{"formula": "tetragonal NbScO4", "sg": "#115", "xc": "DFT-PBE", "average volume per atom [Å³ per atom]": 10.9}
{"formula": "orthorhombic Cu7Ag2NiPt2", "sg": "#47", "case": "ε_biax = -2.4% in the (001) plane", "xc": "SevenNet-0 (machine-learned potential)", "average volume per atom [Å³ per atom]": 13.1}